First-principles data

| compound | symmetry | system | theory | remark | result |
|---|---|---|---|---|---|
| HfS2Se2Ti | P2/m, #10 | - | DFT (LDA) | - | density of states N(E) averaged over approximately EF ± 0.4 eV 0.228 states/eV per atom |
| FeInRh2 | P4/mmm, #123 | [100] axis strained uniaxially by -4.5% | r2SCAN+rVV10 | - | atomic volume 14.6 Å^3/atom |
| K2CdSiSe4 | I-42m | - | DFT (r2SCAN) | without LO-TO splitting | highest-frequency Γ mode without LO–TO splitting 403 cm⁻¹ |
| IrMgScSn | F-43m, #216 | - | DFT-PBEsol | - | hole effective mass (harmonic mean over directions) 0.445 m0; G_VRH 38.81 GPa; aggregate Young's modulus Y (VRH) 105.8 GPa; elastic tensor component C11 140.1 GPa; elastic tensor component C12 122.8 GPa |